Computed values

r2SCAN+rVV10 run on Hf2Sb3Te in Cm finished: avg. imaginary dielectric constant from band-to-band transitions (800–2500 nm) = 18.7, mean absorption cross section per unit volume of a small sphere in water at wavelengths from 700 to 1350 nm = 5.01 μm² per μm³, mean absorption cross section per unit volume of a small sphere in water at wavelengths from 400 to 700 nm = 9.7 μm² per μm³
r2SCAN run on MnPt2 in I4_1/amd, tetragonal, (118) surface plane finished: surface formation energy = 1.9 J m⁻²
r2SCAN run on Y4Au3Ge in Amm2, orthorhombic finished: total magnetic moment per atom = 0.0 μB per atom
phonons at Γ and the response to a field (r2SCAN+rVV10) run on BiInSe3 in R3m, rhombohedral finished: AMSET input static dielectric constant ε_0 = 38.6, effective polar optical phonon energy ħω_po = 20 meV
HSE06+D3 run on chalcopyrite CuGaS2 in I-42d, tetragonal finished: calculated bandgap energy = 2.3 eV [experimental value: band gap = 2.43 eV (chalcopyrite, 300 K)]
r2SCAN, with independent particles run on Sc4C2S in R-3m, rhombohedral finished: film k at 365 nm = 1.63, film n at 365 nm = 2.73
phonons at Γ and the response to a field (r2SCAN+rVV10) run on InSe in P6_3mc, hexagonal, temperature: 600, bands: hse06, carriers: electrons, doping: 19 finished: AMSET input static dielectric constant ε_0 = 9.6, effective polar optical phonon energy ħω_po = 26 meV
r2SCAN run on SrAl2O4 in P2_1/c, monoclinic, (110) surface plane finished: surface formation energy = 1.5 J m⁻²
HSE06 run on SbB3O6 in C2, monoclinic finished: calculated bandgap energy = 5.2 eV
r2SCAN run on Mg2PbSiP4 in I-4, tetragonal finished: ρ_calc = 3.60 g cm⁻³, decomposition energy (negative if stable) = 99 meV atom⁻¹, atomisation energy per atom = 3.43 eV/atom
Boltzmann equation in r2SCAN run on RbCuHfTe3 in Pnma, orthorhombic, temperature: 300, grain: 20 finished: BTE-calculated mean phonon thermal conductivity κ_ph at 300 K using the r²SCAN functional = 0.99 W/m·K, lattice thermal conductivity along the least conductive direction at 300 K (BTE, r2SCAN) = 0.33 W/m·K, κ_ph anisotropy ratio (max/min, 300 K, r2SCAN-BTE) = 5.34, average phonon broadening relative to mode frequency at 300 K from the BTE with the r2SCAN functional = 3.15 %, r2SCAN BTE coherent share of κ_lat at 300 K = 12.14 %, r2SCAN orientationally averaged lattice thermal conductivity κ_lat for 20 nm grains at 300 K = 0.655 W/m·K
r2SCAN+rVV10 run on Ho5Tl4 in P63/mcm (remark: 4f moments left out) finished: total magnetic moment per atom = 0.0 μB per atom
HSE06 run on chalcopyrite AgAlTe2, temperature: 300 finished: phonon thermal conductivity along c at 300 K from Boltzmann transport calculations with the HSE06 hybrid functional = 1.88 W/m·K
r2SCAN run on Sr3AlAs3 in Cmce, orthorhombic finished: ρ_calc = 4.24 g cm⁻³, decomposition energy (negative if stable) = -42 meV atom⁻¹, atomisation energy per atom = 3.78 eV/atom [experimental value: Sr3AlAs3 (orthorhombic): density = 4.29 g/cm³ (200 K, from X-ray cell)]
vdW-DF3-opt2 run on Zn2SiTe4 in I-42m, tetragonal finished: ΔH_f = -0.2 eV/atom
r2SCAN run on Hf3PtC in Cmcm, orthorhombic (remark: without scattering by electrons; metallic, and in good metals electrons carry most of the heat; the lattice part leaves out scattering by electrons, so may be too high) finished: κ_lat along the a axis at 300 K from the phonon Boltzmann equation in r2SCAN = 7.99 W/m·K, κ_ph(300 K) parallel to b from the Peierls–Boltzmann equation at the r²SCAN level = 4.76 W/m·K, lattice thermal conductivity along the c axis at 300 K (BTE, r2SCAN) = 6.51 W/m·K, average lattice thermal conductivity κ_L at 300 K without isotope scattering (Boltzmann transport equation, r2SCAN) = 6.52 W/m·K, maximum directional lattice thermal conductivity at 300 K from the Boltzmann transport equation with r2SCAN = 7.99 W/m·K